DFT results

| Formula | Symmetry | Case | Method | Remark | Electron affinity (EA) [eV] | measured |
|---|---|---|---|---|---|---|
| hexagonal zinc sulphide | - | (101̄0) face, 10.0 Å thick | DFT (PBE) | - | 3.8 | ZnS (zincblende, F-43m): electron affinity = 3.9 eV |
| moganite (silica) | - | (0 0 1) face, 3.4 Å thick | TPSS | - | 3.3 | SiO2 (phase not stated): electron affinity = 0.9 eV |
| alpha-tungsten(VI) oxide | P4/ncc, #130 | (1 0 0) face, 10.5 Å thick | DFT-LDA | - | 7.3 | WO3 (P21/c): electron affinity = 6.4 eV |
| SnGeO4 | Cmmm | (010) surface, 13.1 Å film | HSE06@PBE | - | 6.3 | - |
| monoclinic La₂ScInO₆ | P2₁/c, #14 | (0 1 0) face, 5.9 Å thick | DFT (PBEsol) | - | 2.6 | - |
| BiSb₃Te₆ | - | nanosheet | DFT-LDA | - | 4.6 | - |
| ZrO₂ (zirconium dioxide) | - | film, in (100) orientation,, about 10 Å thick, with selenium in place of the outermost oxygen | revPBE | - | 4.9 | - |
| ZrSiO₄ (zirconium silicate) | - | film, in (001) orientation,, film thickness ~8 Å | HSE06@PBE | - | 2.5 | - |
| orthorhombic SrNiO₂ | Cmcm, #63 | (0 0 1) face, 7.4 Å thick | PW91 | - | 3.2 | - |
| orthorhombic CaCl2 | Pnnm | (010) surface, 19.2 Å film | LAK | - | 2.3 | - |
| zincblende aluminum arsenide | - | (1 1 0) face, 8.1 Å thick | vdW-DF-C09 | - | 4.1 | AlAs (zincblende, F-43m): electron affinity = 3.5 eV (298 K) |
| monoclinic In₃Al₂GaP₃As₃ | Cm, #8 | (0 1 0) face, 12.3 Å thick | revPBE | - | 3.8 | - |
| hexagonal Rb3Sb | P63/mmc | (0001) surface, 16.7 Å film | DFT (PBEsol) | - | 1.9 | Rb3Sb (cubic): electron affinity = 1.2 eV (p-type) |
| rhombohedral tungsten disulfide | - | nanosheet, N = 2 layers | HSE06@PBE | doubtful | 3.5 | - |
| MnSnCl6 | R3 | sheet, 2 layers | DFT (PBE) | doubtful: the reference from which the result counts may be unsound | 5.0 | - |
| rhombohedral Ga₂NP | R3m, #160 | (112̄0) face, 5.3 Å thick | MS2 | - | 4.4 | - |
| Ga2TeS | - | sheet | HSE06@PBE | doubtful | 4.4 | - |
| PbCdSeTe | R3m | (11-20) surface, 8.5 Å film | DFT (PBE) | - | 3.9 | - |
| 2H-PbI2 | P-3m1 | sheet, 1 layer | r²SCAN+rVV10 | - | 3.6 | - |
| trigonal GaAl₂N₃ | P3m1, #156 | (112̄0) face, 9.4 Å thick | PBE+D3 | - | 3.4 | - |
| β-tin nitride | - | (0001) face, 8.6 Å thick | DFT (PBE) | - | 5.5 | - |
| rocksalt rubidium fluoride | Fm3̄m, #225 | (0 0 1) face, 17.2 Å thick | r2SCAN meta-GGA | - | 0.3 | - |
| orthorhombic GeZrO₄ | Cmmm, #65 | (0 1 0) face, 10.0 Å thick | r2SCAN meta-GGA | - | 6.0 | - |
| 2H epsilon-gallium selenide | - | nanosheet, N = 3 layers | PBE+D3(BJ) | - | 4.0 | GaSe (phase not stated): electron affinity = 3.35 eV |